La2AgCu, (110) film, about 8 Å thick, with Mg for the outermost Ag; r2SCAN; theoretical band gap 0.00 eV
Hf2PdNiSi4 (No. 6), germanium dopant on a silicon site (site 4 of 4), substitution level 1/16; r2SCAN+SOC (remark: doubtful: it includes the strain energy of another functional's geometry); substitution energy 0.11 eV
Ag2Al (001) surface (No. 129), 12.0 Å slab; PBEsol; surface energy 1.32 J/m2
Mo3ReS6Te2 (No. 1), chlorine dopant on a sulfur site (site 6 of 6), substitution level 1/12; HSE06+D3(BJ) (remark: doubtful: a missing or small moment may come from starting with too little spin, or none); DOS near E_F (about ±0.4 eV) 0.166 states/eV per atom